C15 HfCo₂ (#227), (110)-oriented surface, outermost layer a half-occupied layer of Co, subsurface HfCo by DFT (r2SCAN) → tensile surface stress averaged over directions 1.6 N/m
trigonal Ba₃P₆O₆N₈ (#147), silicon at the nitrogen position, site 6g at 0.02 0.33 0.4 by hybrid DFT (HSE06) → transition level above valence band (0/-1) 3.10 eV, transition level below conduction band (0/-1) 2.93 eV
orthorhombic Mg₂ZnO₃ (#36), oxygen monovacancy, site 4a at 0 0.33 0.89, in the growth that favours it most by r2SCAN with HSE06 band edges (remark: further charges may be stable) → formation energy with Fermi level in mid gap 1.76 eV
monoclinic K₃CaHP₂O₈ (#12), (001)-oriented surface, outermost layer a half-occupied layer of KH, subsurface O, from the bulk band edges by DFT (r2SCAN) → electron affinity -0.34 eV